r2SCAN predicts that BaMg2Pd2Ga2 (space group R-3m) has an interband part of Im ε(ω) at a photon energy of 3 eV of 6.3 and an interband part of Im ε(ω) at a photon energy of 5 eV of 4.6.
r2SCAN predicts that La2Al3Si2 (space group C2/m) has an interband part of Im ε(ω) at a photon energy of 0.5 eV of 40, an interband part of Im ε(ω) at a photon energy of 0.75 eV of 44, an interband part of Im ε(ω) at a photon energy of 1 eV of 41, an interband part of Im ε(ω) at a photon energy of 1.25 eV of 35, an interband part of Im ε(ω) at a photon energy of 1.5 eV of 31 and an interband part of Im ε(ω) at a photon energy of 2 eV of 27.
r2SCAN gives V2CoPt (space group P4/mmm) an interband part of Im ε(ω) at a photon energy of 3 eV of 25 and an interband part of Im ε(ω) at a photon energy of 5 eV of 6.9.
r2SCAN predicts that PtAuBi (space group F-43m) has an interband part of Im ε(ω) at a photon energy of 3 eV of 12 and an interband part of Im ε(ω) at a photon energy of 5 eV of 6.6.
r2SCAN predicts that Mg4CuZn2 (space group R-3m) has an interband part of Im ε(ω) at a photon energy of 0.5 eV of 83, an interband part of Im ε(ω) at a photon energy of 0.75 eV of 49, an interband part of Im ε(ω) at a photon energy of 1 eV of 20, an interband part of Im ε(ω) at a photon energy of 1.25 eV of 19, an interband part of Im ε(ω) at a photon energy of 1.5 eV of 27 and an interband part of Im ε(ω) at a photon energy of 2 eV of 28.
r2SCAN gives Ag5Au6Ge (space group Immm) an interband part of Im ε(ω) at a photon energy of 3 eV of 8.1 and an interband part of Im ε(ω) at a photon energy of 5 eV of 4.5.
r2SCAN predicts that LaCuZn (space group Pmma) has an interband part of Im ε(ω) at a photon energy of 3 eV of 7.9 and an interband part of Im ε(ω) at a photon energy of 5 eV of 6.4.
r2SCAN gives YPd2GeSi (space group I4mm) an interband part of Im ε(ω) at a photon energy of 0.5 eV of 37, an interband part of Im ε(ω) at a photon energy of 0.75 eV of 35, an interband part of Im ε(ω) at a photon energy of 1 eV of 27, an interband part of Im ε(ω) at a photon energy of 1.25 eV of 19, an interband part of Im ε(ω) at a photon energy of 1.5 eV of 14 and an interband part of Im ε(ω) at a photon energy of 2 eV of 10.